clean GaN(101̄0), ordered monolayer of the carboxylic acid C12H22O2 (R-COOH → RCOO* + H*, R = undec-10-enyl, H* on a surface anion) / BEEF-vdW on rev-vdW-DF2 geometries (remark: this kind of calculation missed its lab check) / packing density with the lowest energy per molecule (out of 2.43, 3.04 and 4.06) 2.43 molecules/nm²
amorphous oxide of In and Ga in the atomic ratio 1:1, Ga atom (neighbours O at 1.88, 1.91, 1.98 and 1.99 Å; H at 1.69 Å; nearest metal Ga at 2.89 Å; 1.69 Å from the defect) at an O vacancy with one H 4.3 Å away (charge -1; as H on metal; the missing O was bonded to 1 In and 2 Ga; the metals nearest to the vacant site are Ga at 1.6 Å, Ga at 1.7 Å, In at 1.8 Å, Ga at 2.7 Å and Ga at 4.2 Å) / r2SCAN (remark: not checked against measurements; a learned potential made the glass; metals trap two of the electrons, and in HSE06 such forms are almost never as stable as charge +1; without the cell's charged background, about 0.2 eV higher per unit of positive charge; with the core hole its sign may differ) / initial-state Ga 1s binding-energy shift (relative to its element's mean in the defect-free film) 0.15 eV / initial-state Ga 1s binding-energy shift (relative to the same atom without the defect) 0.23 eV
wurtzite AlN [P63mc], C on N's site next to Zr on Al's site, charge +1, spin 1/2, about C3v symmetry, nucleus: Al with 4 N at 1.89 Å, 4.26 Å from the atom with the most spin, mean of 6 alike / DD-PBE0 on HSE06 geometries / quadrupole coupling eQVzz/h of ²⁷Al 1.09 MHz / net spin on the atom (in its Voronoi cell) 0.002 electrons
amorphous InGaZnO4 with 6.9 OH per nm², band of the rock of SiH3 bonded to O (mixed with the skeletal bend at SiH3 bonded to O; 2 modes per cell) at the reacting site after the step O-H* + SiH3(NiPr2) → O-SiH3* + HNiPr2, 1.2 nm² cell / r²SCAN+rVV10 (remark: such values missed their lab check in r2SCAN+rVV10; one small patch, and a learned potential made the glass; the product may have lower forms) / harmonic wavenumber of the band's lowest mode 719 cm-1 / harmonic wavenumber of the band's highest mode 742 cm-1 / harmonic wavenumber (as seen by a field normal to the surface) 736 cm-1 / harmonic wavenumber (as seen by a field parallel to the surface) 728 cm-1